Calculated properties

Formula & Case & Functional & Remark & Result \\
\hline
clean (001) face of TiSi$_2$ in the C54 structure & surface Ti atom (bonded to 8 Si, and to Se of the adsorbate; level with the adsorbate-free surface's top heavy atom) beside intact adsorbed H2Se, 0.64 nm⁻² coverage & RPBE ΔSCF on r2SCAN+rVV10 geometries & its lab check passed, but had no case like this; the thin slab distorts; the surface is metastable, as it has a lower form; at best metastable, as a reacted form is lower & Ti 2p3/2 core-level shift with respect to the substrate line 0.43 eV \\
TiO$_2$(001) (anatase, hydroxylated, terminal OH at 4.7 nm⁻²) & Ti atom (in F3Ti; bonded to 3 F, and to 2 O of the surface) of the adsorbed product of the step O-H* + TiF4 → O-TiF3* + HF, 0.78 nm⁻² coverage & HSE06 ΔSCF on r2SCAN+rVV10 geometries & its lab check passed, but had no case like this; the real surface's full reconstruction is left out; the product may have lower forms; less sure, as electrons probably drifted into a level that the hole pulls down; less sure for a transition metal in a compound & Ti 2p3/2 core-level shift with respect to the substrate line 0.60 eV \\
bare TiN(100) surface & Ti atom (in Cl2Ti; bonded to 2 Cl, and to N of the surface) of the adsorbed product of the step TiCl3* → TiCl2* + Cl* (earlier: TiCl4 dissociates at its bond to Cl), 0.86 nm⁻² coverage & r2SCAN ΔSCF on r2SCAN+rVV10 geometries & not checked against measurements; the product may have lower forms; less sure for a transition metal in a compound & work-function-corrected Ti 2p3/2 binding energy shift vs. Ti with 4 bonded Cl neighbours in TiCl$_4$ vapour (Φ of the adsorbate-free surface added) -8.01 eV; titanium 2p3/2 chemical shift (initial-state part, relative to titanium bonded to 4 Cl in TiCl$_4$ vapour, after adding the work function of the surface without adsorbates) -4.47 eV; final-state (FS) term of the Ti 2p3/2 CLS (ref. Ti bound to 4 Cl in TiCl$_4$ gas, adsorbate-free surface WF added) -3.54 eV \\